LiTa3Ru4 (space group I4/mmm), (116) surface by DFT-r2SCAN → surface energy σ 2.9 J/m2
ThMn7Pt24 (space group Pm-3m) by DFT-r2SCAN → density 17.77 g/cm^3, formation energy with respect to competing phases 32 meV/atom, cohesive energy (E_coh) 5.72 eV atom⁻¹, density of states at the Fermi level 0.77 per eV per atom
triclinic Ga12O17 (space group P-1) by DFT-r2SCAN → density 5.90 g/cm^3, formation energy with respect to competing phases 28 meV/atom, cohesive energy (E_coh) 4.86 eV atom⁻¹
NaBaSnTaO6 (space group P4/nmm) by DFT-r2SCAN → V/N 13 Å3/atom